* InGaZnO₄ in a low-density amorphous state at 5.24 g/cm³, In atom (bonded to 5 O; 2.68 Å from the defect) at interstitial H (charge -1; as H on metal; nearest metals Ga at 1.6 Å, In at 2.7 Å, Ga at 2.7 Å, Ga at 2.9 Å and Zn at 2.9 Å): r2SCAN meta-GGA (remark: such values missed their lab check, which had only other elements; a learned potential made the glass; usually not the lowest form at this charge) quadrupole coupling C_Q of ¹¹⁵In -381 MHz, field-gradient asymmetry η 0.46